Simulation summary

Compound; Symmetry; System; Functional; Remark; Metastable (-7/-6) CTL above the VBM [eV]; Metastable (-7/-6) CTL below the CBM [eV]
HfZrO4; Pc; W on Hf's site next to Y on Zr's site, an ordered alloy; HSE06; "some electrons of W_Hf–Y_Zr(-7) may be the host's own; W_Hf–Y_Zr(-7) may not be converged"; 5.39; 0.19